{"compound": "α-cristobalite SiO2(101) with a single-silanol density of 4.9 nm⁻²", "system": "band of the Si-O stretch of O bonded to Hf and Si (mixed with the Hf-O stretch of O bonded to Hf and Si; one mode per cell) at the reacting site after the step O-SiMe3* + HfCl4 → O-HfCl3* + SiMe3Cl (earlier: SiMe3(NMe2) binds at O-H and loses NMe2 as HNMe2), 1.6 nm² supercell", "method": "PBEsol", "remark": "not checked against measurements; the product may have lower forms; rough, from few k-points", "infrared intensity (per cell, summed over both in-plane directions) [km/mol]": 240}